Calculated properties

Calculations on positive charge carriers (holes) in ZnCaSrAs₂ (Cmc2₁) with HSE06 + SOC yield a Seebeck coefficient at 600 K (doping 1e+18 per cm³) of 520 μV/K, a Seebeck coefficient at 600 K (doping 1e+19 per cm³) of 327 μV/K, a Seebeck coefficient at 600 K (doping 1e+20 per cm³) of 162 μV/K and a Seebeck coefficient at 600 K (doping 1e+21 per cm³) of 64 μV/K.